DFT results

Bi2O2Se (bismuth oxyselenide) in I4/mmm, No. 139 / r2SCAN / valence-band separation Ev1 − Ev2 0.28 eV
GaAuTe2 in I-42d, No. 122 / HSE06 / calculated smallest valence-to-conduction band separation at the same k-point 0.28 eV / calculated electronic band gap Eg with SOC included 0.07 eV / calculated spin-orbit-corrected direct band-gap energy 0.07 eV
C4H6I2S3 in P2_1/c, No. 14 / r²SCAN+rVV10 / per-atom electron population of the occupied C(2p) states 3.2 / per-atom electron population of the occupied H(1s) states 0.7 / DOS-weighted average of E − E_VBM over occupied H 1s states -5.64 eV / per-atom electron population of the occupied S(3p) states 4.0 / per-atom electron population of the occupied I(5p) states 5.1 / DOS-weighted average of E − E_VBM over occupied I 5p states -1.41 eV
Sr2Rh5Bi4 in Fmmm / r2SCAN / plasma frequency 3.03 eV / r.m.s. Fermi speed 3.98 ×10⁵ m/s / ρ0 × λ 23.6 ×10⁻¹⁶ Ω m² / smallest intraband plasma frequency 2.03 eV / maximum Drude plasma frequency 4.32 eV / product of resistivity and electron mean free path along the most favourable axis 12.6 ×10⁻¹⁶ Ω m²
VOCl (vanadium(III) oxide chloride) in Pmmn, No. 59 / r²SCAN+U+rVV10 / effective mass of holes in the b direction 4.8 m_0 / hole effective mass along [100] 6.4 m_0 / hole eff. mass (c direction) 18 m_0
ZnAuYLa in P4mm, No. 99 / r2SCAN / resistivity–mean free path product along the worst axis 26.9 ×10⁻¹⁶ Ω m² / spin polarization of the current -13 %
CuGdSrTeSe2 in Cmcm, No. 63 / r²SCAN+rVV10 / size of the spin moment per gadolinium atom with spin-orbit interaction included 6.96 μ_B
Ni4Ti3P4 in Immm, No. 71 / r2SCAN / reflectance at a wavelength of 450 nm 47 % / reflectance at a wavelength of 550 nm 52 % / reflectance at a wavelength of 633 nm 50 % / reflectance at a wavelength of 650 nm 50 %
BiSiSe3 in R-3, No. 148 / r²SCAN+rVV10 / C15 4.9 GPa
CoFeNb4 in I422, No. 97 / r2SCAN / mean net atomic charge of Nb from Bader analysis 0.55 e / mean net atomic charge of Fe from Bader analysis -0.97 e / mean net atomic charge of Co from Bader analysis -1.22 e
C8H10N4O4 in P-1, No. 2 / r²SCAN+rVV10 / mean net atomic charge of C from Bader analysis 0.76 e / mean net atomic charge of H from Bader analysis 0.30 e / mean net atomic charge of O from Bader analysis -1.23 e / mean net atomic charge of N from Bader analysis -1.05 e
Ag3SbI2Cl6 in C2/m, No. 12 / r²SCAN+rVV10 / absolute value of eQV_zz/h at the iodine nucleus 470 MHz / frequency of the uppermost I NQR line 132 MHz